DFT results

DFT-r2SCAN gives the (111) face of Ge$_{3}$N$_{4}$ (#215) (remark: may be polar) a surface energy of 1.80 J/m2.
DFT-r2SCAN predicts that the (210) face of Y$_{3}$AlB (#221) has a surface energy of 1.18 J/m2.
DFT-r2SCAN gives the (102) surface of V3AlH (P42/mnm) a surface energy of 2.27 J/m2.
r²SCAN+rVV10 predicts that the (103) face of MgGa$_{2}$SiAs$_{4}$ (#121) has a surface energy of 0.93 J/m2.
DFT-r2SCAN gives the (110) surface of SrIrO4 (Cm) a surface energy of 0.35 J/m2.
DFT-r2SCAN gives the (13-3) face of Sc$_{8}$Hf$_{3}$TaN$_{12}$ (#5) a surface energy of 1.53 J/m2.
DFT-r2SCAN gives the (131) surface of GdFeNi4 (Cmmm) a surface energy of 2.03 J/m2.
DFT-r2SCAN predicts that the (10-1) face of Bi$_{6}$ThO$_{12}$ (#1) has a surface energy of 0.55 J/m2.
DFT-r2SCAN gives the (010) face of Hf$_{2}$O (#58) a surface energy of 1.97 J/m2.
r²SCAN+rVV10 gives the (0001) face of CsNaGd$_{2}$S$_{4}$ (#166) (remark: may be polar) a surface energy of 1.37 J/m2.
r²SCAN+rVV10 gives the (10-17) face of NaGaSnP$_{2}$ (#186) (remark: may be polar) a surface energy of 0.88 J/m2.
DFT-r2SCAN gives the (131) face of Tl$_{2}$Ca$_{2}$O$_{5}$ (#36) a surface energy of 0.77 J/m2.
DFT-r2SCAN predicts that the (221) face of Fe$_{3}$Ni (#123) has a surface energy of 2.55 J/m2.
DFT-r2SCAN predicts that the (30-31) face of ScAs (#187) (remark: perhaps lowered by a distortion) has a surface energy of 0.96 J/m2.
r²SCAN+rVV10 predicts that the (10-14) face of NdSmO$_{3}$ (#148) (remark: perhaps lowered by a distortion) has a surface energy of 1.34 J/m2.
DFT-r2SCAN predicts that the (110) surface of L12 ScGa3 (Pm-3m) has a surface energy of 1.07 J/m2.